DFT results

Within DFT (LDA), Ru2Ni intermetallic (C2/c) is found to have a computed band gap of 0.0 eV.
gold(III) bromide (P-1) was studied in HSE06+D3, where its computed band gap equals 1.7 eV.
sodium rhodium fluoride (NaRhF6) (R-3) was studied in MS0, where its computed band gap equals 0.0 eV.
Within MS2, TaNbW6 intermetallic (P4/mmm) is found to have a computed band gap of 0.0 eV.
GeO4Si (P222_1) (on the lattice of SnSiO4) was studied in HSE12, where its computed band gap equals 6.3 eV.
NaSScSe (P3m1) was studied in DD-RSH-CAM, where its computed band gap equals 3.2 eV.
Within DFT-HSE06, ilmenite-type sodium niobate (R-3) (-1% biaxial strain in the (0001) plane) is found to have a computed band gap of 5.7 eV. Experimentally, unstrained NaNbO3 (Pbcm) has a band gap of 3.48 eV.
Within DFT-HSE06, TaPdGe (P-6m2) is found to have a computed band gap of 0.0 eV.
Within DFT-r2SCAN, nickel palladium silver oxide (NiPdAg2O4) (P2/m) (+1% biaxial strain in the (001) plane) is found to have a computed band gap of 0.2 eV.
Mo2H (C2/m) was studied in DFT-HSE06, where its computed band gap equals 0.0 eV.
rubidium gold iodide (Rb5AuI4) (I4/mmm) was studied in HISS, where its computed band gap equals 3.5 eV.
Within DFT-HSE06, As5B4In (Imm2) is found to have a computed band gap of 0.4 eV.
Hg6SSe5 (P3m1) was studied in mBEEF, where its computed band gap equals 0.0 eV.
Within HISS+SOC, Ti2SSe2Te (P3m1) is found to have a computed band gap of 0.0 eV.
V3Ag2 intermetallic (I4/mmm) was studied in DFT-PBEsol, where its computed band gap equals 0.0 eV.
lithium niobate (P-1) was studied in DFT-HSE06, where its computed band gap equals 5.1 eV. As measured, LiNbO3 (R3c) has an optical gap of 3.8 eV (optical absorption).
AsB4PSb2 (Pmm2) (at 12 GPa) was studied in PBEsol+SOC, where its computed band gap equals 0.0 eV.
CdHg3Se2Te2 (C2) was studied in DFT-PBEsol, where its computed band gap equals 0.0 eV.
Within DD-RSH-CAM, orthorhombic indium vanadate is found to have a computed band gap of 6.4 eV.
Within DFT-HSE06, AlGa3N2P2 (Pm) is found to have a computed band gap of 1.0 eV.
Within QSGW, Mg2Si2P3Sb (C2) is found to have a computed band gap of 1.8 eV.
Within DFT-PBEsol, zinc thallium tin phosphide (ZnTl2SnP4) (I-42m) is found to have a computed band gap of 0.0 eV.
Within DFT-HSE06, Nb3Cu intermetallic (Pm-3n) is found to have a computed band gap of 0.0 eV.
magnesium cadmium telluride (MgCd2Te3) (Cc) was studied in WC, where its computed band gap equals 1.2 eV.